Simulation summary

PET-OMAD-S (machine-learned potential) predicts that Ag₂PdSn [#59] has a bulk modulus B0 of 116 GPa.

PBE predicts that HfSnO₄ [#141] has a theoretical density of 7.490 g/cc, a mean nearest-neighbour (NN) spacing of 1.984 Å, a cell parameter a of 6.828 Å, a unit-cell edge length c of 6.870 Å and an average nearest-neighbor distance around Sn (CN = 4) of 1.956 Å.